We ran r2SCAN+rVV10 on monoclinic VS3 in P21/m, no. 11 and found that its maximum local magnetic moment is 1.07 μB, its magnetic polarization J is 0.00 T and its energy of the lowest non-ferromagnetic order relative to the ferromagnetic state is -36 meV per magnetic atom.
When Gd3Si6N11 in P4bm is calculated with r²SCAN (remark: the magnetic order is undecided), the maximum local magnetic moment is 6.92 μB, the magnetic polarization J is 0.34 T and the energy of the lowest non-ferromagnetic order relative to the ferromagnetic state is -1 meV per magnetic atom.